{"compound": "Ba5Mg19Ge12", "space_group": "P-62m", "method": "r²SCAN", "density [g/cm³]": 3.96, "energy above competing phases [meV/atom]": -12, "cohesive energy [eV/atom]": 2.96, "states at Fermi level [per eV per atom]": 0.04}
{"compound": "sodium indate (NaInO2)", "space_group": "R-3m", "method": "r²SCAN", "bulk modulus [GPa]": 105}
{"compound": "La4O4NF", "space_group": "P2/m", "method": "G0W0@r²SCAN", "computed band gap by G0W0 [eV]": 3.43}
{"compound": "LiCu3(0001) surface", "space_group": "P63/mmc", "method": "r²SCAN", "work function [eV]": 4.03}